Simulation summary

Compound & Symmetry & System & Theory & Result \\
\hline
GeSi2O6 & C2 & +1.6% biaxial strain in the (100) plane & PET-OMAD-S (machine-learned potential) & energy relative to the unstrained structure 1.770 meV per atom; average of the two in-plane principal stresses (tension taken as positive) 1.374 GPa \\
trigonal Pb4SSeTe2 & No. 156 & - & revPBE & harmonic mean of the directional hole effective masses 0.650 m0 \\